Simulation summary

Formula; Case; Theory; Remark; Result
amorphous 2:1:2 indium-gallium-zinc oxide; nearest metal to an H on metal at interstitial H (charge -1); HSE06 ΔSCF on r2SCAN geometries; "not checked against measurements; a learned potential made the glass; some sites aren't minima in HSE06; some sites include a lasting rearrangement of the glass; most sites probably have a lower form"; scatter (1σ) of the core-level In 3d binding-energy shift (over 7 sites where that is In) 0.21 eV
amorphous 5:1:3 indium-gallium-zinc oxide; nearest metal to an H on metal at an O vacancy holding two H (charge +2); r2SCAN ΔSCF; "not checked against measurements; a learned potential made the glass; some sites include a lasting rearrangement of the glass"; scatter (1σ) of the core-level In 3d binding-energy shift (over 5 sites where that is In) 0.27 eV
amorphous 2:2:1 indium-gallium-zinc oxide; "metal with a share of the trapped electrons at interstitial H (charge -1; with two electrons trapped on metals)"; LAK ΔSCF on r2SCAN geometries; "not checked against measurements; a learned potential made the glass; some sites may ionize in a larger cell; some sites aren't minima in HSE06; some sites include a lasting rearrangement of the glass; most sites are probably less stable than at charge +1"; scatter (1σ) of the core-level In 3d binding-energy shift (over 40 sites where that is In) 0.24 eV